Simulation summary

With r2SCAN+rVV10, we obtain for Ti3Sn2O10 (P42/mnm) a magnetic moment of 0.00 μB per atom. With DFT (r2SCAN), we obtain for zincblende mercury telluride a magnetic moment of 0.00 μB per atom. Calculations on GeAs2-type silicon diphosphide with r2SCAN+rVV10 yield a magnetic moment of 0.00 μB per atom. With r2SCAN+rVV10, we obtain for ZnInGaSe4 (I-4, No. 82) a magnetic moment of 0.00 μB per atom.